Calculated properties

HSE06 predicts that the point defect Mn_La in hexagonal La2O3 (charge +2, spin 1, about C3v symmetry, nucleus: La with 7 O at 2.35 to 2.73 Å, 4.03 Å from the atom with the most spin, mean of 6 alike) (remark: hardly checked against measurements for such a metal; the isotropic part lacks core polarization) has a smallest-magnitude principal value of the ¹³⁹La hyperfine tensor of 0.15 MHz, a lanthanum-139 principal hyperfine constant A2 (second largest in magnitude) of 1.21 MHz and an eigenvalue of the ¹³⁹La hyperfine interaction tensor with the largest absolute value of 1.40 MHz.